First-principles data

Formula  Space group  System  Theory  Remark  Result
CaAc2O4  I4/mmm  -  MACE-MPA-0 (machine-learned potential)  -  volume 17.3 Å³ per atom
BaCaPbBi  Pmmm  -  MS-B86bl  -  formation energy -0.64 eV per atom
YNi2Ge  P63/mmc  -  LAK  -  density of states within about 0.2 eV of the Fermi level 0.593 states/eV per atom
CrMn2Ga  Fm-3m  +2.4% biaxial strain in the (001) plane, other dimensions held  DFT-PBEsol  doubtful  density of states within about 0.2 eV of the Fermi level 0.883 states/eV per atom; mean Fermi velocity 1.826 10⁵ m/s; spin polarisation near the Fermi level -87.69 %; largest spin moment on one atom 1.182 μB; energy relative to the unstrained cell 18.50 meV/atom; mean in-plane stress, positive in tension 9.846 GPa
InSbO3  Pna21  -  DFT-r2SCAN  -  density 5.325 g/cm³; mean distance to the nearest neighbour 2.014 Å; lattice constant a 5.762 Å; lattice constant b 10.89 Å; mean distance from In to its 5 nearest neighbours 2.122 Å
ordered Zr0.5Ti0.5S2  P-1  -  DFT-HSE06  doubtful: it includes the strain energy of another functional's geometry  energy of mixing from TiS2 and ZrS2 in the P21/c structure 17.27 meV/atom
PdIn  P63/mmc  -  DFT-PBEsol  -  density of states within about 0.2 eV of the Fermi level 0.366 states/eV per atom
YZnNiPb2  I-4m2  -  DFT-r2SCAN  without LO-TO splitting  highest zone-center phonon frequency 174 cm⁻¹
Pd7Pb  I4/mmm  -  r2SCAN+SOC  -  formation energy -0.14 eV per atom
Ba2NCl  R-3m  -  DFT-HSE06  -  computed band gap 1.96 eV
RbCd4P2Sb  R-3m  -  DFT-PBEsol  -  bulk modulus 39 GPa
Sr2MgN6C6O6  R-3  -  DFT-PBEsol  -  hole mass (harmonic mean over directions) 2.805 m_e; shear modulus (Hill average) 37.19 GPa; Young's modulus (Hill average) 94.84 GPa; elastic constant C11 208.2 GPa; elastic constant C12 46.64 GPa
TiRh2Al  Fm-3m  -  DFT-HSE06  -  volume 13.9 Å³ per atom
Cu7Co  Fm-3m  -  DFT-PBEsol  not the ground state  formation energy 0.09 eV per atom
Ti2NbTa3N6  R3  -  MS-PBEl  -  density of states within about 0.4 eV of the Fermi level 0.382 states/eV per atom
Mg2Hg2Se3Te  P3m1  ε_biax = +2% in the (0001) plane  vdW-DF3-opt1  without LO-TO splitting  highest zone-center phonon frequency 297 cm⁻¹
SrNiCuZn  R3m  -  SCAN  -  formation energy -0.18 eV per atom
SrMg5As4  P-3m1  -  DFT-PBEsol  without LO-TO splitting  highest zone-center phonon frequency 281 cm⁻¹
MoPt5  Cmmm  -  DFT-PBEsol  -  density of states within about 0.2 eV of the Fermi level 1.092 states/eV per atom; shear modulus (Hill average) 105.3 GPa; Young's modulus (Hill average) 281.8 GPa; Poisson's ratio (Hill average) 0.338; longitudinal speed of sound in a polycrystal 4.663 km/s; transverse speed of sound in a polycrystal 2.309 km/s
LaAu5  P6/mmm  -  optB88-vdW  without LO-TO splitting  highest zone-center phonon frequency 205 cm⁻¹
Na2InGaSe4  I-4  -  DFT-PBEsol  -  static dielectric constant 9.1
BaMgPtO3  C2/m  -  DFT-HSE06  -  computed smallest direct gap 2.922 eV
BaCuO4  P-1  -  DFT-HSE06  -  lattice constant a 4.726 Å; lattice constant b 6.211 Å; density 5.055 g/cm³; mean distance to the nearest neighbour 1.754 Å; mean distance from Cu to its 4 nearest neighbours 1.833 Å
LiInMn2Sn2  Imma  -  DFT-r2SCAN  doubtful: two programs disagree under PBEsol  lattice constant b 6.226 Å